HSEsol predicts that orthorhombic CaAlO(BO3) (space group Ccc2, #37) has a static k value of 6.3.

r²SCAN predicts that ZnSc4N3 (space group P63/mmc) has a K0 of 138 GPa.